We ran PET-OMAD-S (machine-learned potential) on orthorhombic AlZn5Y6 in #65 and found that its formation energy is -0.4 eV/atom. When B1 yttrium monosulphide is calculated with PET-OMat-S (machine-learned potential), the formation energy is -2.0 eV/atom.